First-principles data

When the gas-phase reaction C4H2⁻ → CHCC⁻ + CH (parent molecule: butadiyne) is calculated with ωB97M-V//ωB97X-D3(BJ) (remark: not checked against measurements; a ground state's spin is unsure; the ion is at best metastable), the energy change on dissociation at 0 K is 6.43 eV.